DFT results

| Crystal | Space group | Case | Theory | Remark | Result |
|---|---|---|---|---|---|
| strontium-doped ZrO2, antipolar orthorhombic phase (Pbca), 6.25% of cation sites doped, 3.12% of oxygen sites vacant as compensation | - | epitaxially strained to the (111) plane of the polar phase at +2% biaxial strain, in its own lowest-energy orientation, single Zr30Sr2O62 SQS | r²SCAN+rVV10 | not checked against measurements | smallest of the three pseudocubic lattice parameters 5.106 Å; second-longest pseudocubic lattice parameter 5.176 Å; maximum pseudocubic lattice parameter 5.318 Å |
| diffusion of the pair of substitutional S and a vacancy on Ru sites along the Σ9 (221)[1-10] symmetric tilt grain boundary in CsCl-type RuAl | - | - | DFT (r2SCAN) | not checked against measurements; the defect's lowest form includes an antisite, and might come apart | ΔE_seg (reference: same defect in bulk RuAl, negative = segregation favored) -1.89 eV |
| bixbyite In2O3 | Ia-3 | Zn-Ti pair (ZnIn–TiIn), charge +1, spin 1/2, on the In site with 6 O at a mean 2.19 Å and the In site with 6 O at a mean 2.19 Å, about C1 symmetry, nucleus: O with 3 In at 2.16 to 2.26 Å, with the most spin | hybrid DFT (HSE06) | a lower, rearranged state exists | ¹⁷O hyperfine coupling (A_xx + A_yy + A_zz)/3 -47.6 MHz; A_dip(¹⁷O) (A∥ = A_iso + 2A_dip) -123 MHz; ¹⁷O quadrupole coupling constant -13.0 MHz; asymmetry parameter η 0.06; Voronoi spin population of the atom 0.826 electrons; s contribution to the site's PAW-sphere spin magnetisation 0.012 electrons |
| Mo | Im-3m | randomly distributed In_Mo substitutional defects, c = 12.0/100 per lattice site | r²SCAN on PBEsol geometries | - | estimated relative weight of Mo states in the Fermi-level PDOS 95 %; estimated relative weight of In states in the Fermi-level PDOS 5 % |
| ZnO in the flat-layer P6_3/mmc-type hexagonal structure (planarity imposed), with Na on 8.33% and Sc on 8.33% of cation sites | - | σ = 0, single SQS configuration, Zn40Na4Sc4O48 | DFT (LDA) | not checked against measurements | relative energy with respect to the wurtzite phase 58.8 meV per formula unit |
| the reaction Ru(tmm)(CO)3* → Ru(CH2C(CH)CH2)(CO)3* + H* on Ru(10-15) precovered with 11.8 H per nm² | - | 1.69 nm² cell, tmm: trimethylenemethane | RPBE//rev-vdW-DF2 | - | transition-state energy referenced to the vapor-phase reactant 0.71 eV; TS energy shift, covered minus clean surface, gas-referenced 2.10 eV |
| Al4Sb3As | P-43m | Sn substitutional on Sb (SnSb), ordered alloy | r²SCAN+rVV10 with HSE06 band edges | not converged with the cell's size; this method missed its lab check on levels | ZPL (e⁻ capture at q = 0) 0.94 eV; Franck-Condon shift d_FC for capture of an electron by a center of charge 0 0.15 eV; mean phonon energy of the q → q − 1 electron-capture transition with q = 0 32 meV; S (Huang–Rhys, lower bound) for e⁻ capture at q = 0 4.7; classical CC-diagram barrier to nonradiative electron trapping by a defect of charge 0 1.01 eV; 300 K emission peak width (FWHM) for capture of a CBM electron by the 0 charge state 0.22 eV |
| adsorbed F monomer on ML 1T-HfS2 | - | - | transition-state theory on PBEsol with r²SCAN+rVV10's prefactor | the same calculation in r2SCAN+rVV10 missed its lab check on barriers | Γ_hop per path in the easiest direction at 25 °C 0.13 s⁻¹; Γ_hop per path in the easiest direction at 100 °C 68 s⁻¹; Γ_hop per path in the easiest direction at 250 °C 87000 s⁻¹; Γ_hop per path in the easiest direction at 400 °C 4.6e+06 s⁻¹ |
| reactant complex of the gas-phase ligand exchange Rh(EtCp)(chd) + AlCl3 → Rh(chd)Cl + Al(EtCp)Cl2 | - | singlet; chd: 1,3-cyclohexadiene | ωB97M-V//ωB97X-D3(BJ) | not checked against measurements | enthalpy minus the summed enthalpies of the isolated reactants, all at 298 K -84.8 kJ mol⁻¹ |
| W | Im-3m | randomly distributed Cr_W substitutional defects, c = 25.0/100 per lattice site, no phonons, direction-averaged | LDA + Kubo-Greenwood on PBEsol geometries | the extrapolation to zero broadening is over 20% unsure; spin-orbit coupling, which is left out, would probably raise it | residual resistivity ρ_0 5.1 μΩ cm; concentration-normalised residual resistivity of the defects 0.20 μΩ cm per % of sites |
| substrate-free ZrO2 film 6 cation layers thick, cut parallel to the (110) plane of the tetragonal P42/nmc crystal | - | planes indexed in a 3.6 Å × 3.6 Å × 5.2 Å cell, 3 O → 2 N exchanges at a coverage of 1 per 26 Å² cell on each face | r²SCAN on r²SCAN+rVV10 geometries | not checked against measurements; the bare film is only metastable; it may have no barrier to the lower form; only metastable | E_sub per 2 N replacing 3 O (bare film reference, NH3 source, H2O by-product, negative if favorable) 4.894 eV |
| β-Ga2O3 | C2/m | Zr-Zn pair (ZrGa–ZnGa), charge +1, spin 1/2, on the Ga site with 4 O at a mean 1.84 Å and the Ga site with 6 O at a mean 2.00 Å, about C1 symmetry, nucleus: Zn with 4 O at 1.90 to 1.98 Å, part of the defect, 1.98 Å from the atom with the most spin | hybrid DFT (HSE06) | the isotropic part lacks core polarization | ⁶⁷Zn isotropic hyperfine interaction A_iso -10.9 MHz; ⁶⁷Zn anisotropic hyperfine constant b (A∥ = a + 2b) -1.16 MHz |